formula & symmetry & theory & remark & net moment [μB per atom] \\
\hline
FeY2BiO6 & R3, rhombohedral & PBEsol+U & not the ground state & 0.5 \\
BiNd2O2 & I4/mmm, tetragonal & GGA-PBEsol & - & 1.2 \\